Computed values

formula	space group	method	remark	formation energy [eV per atom]
Pt3Te2	R32	r2SCAN+SOC	doubtful: it includes the strain energy of another functional's geometry	-0.2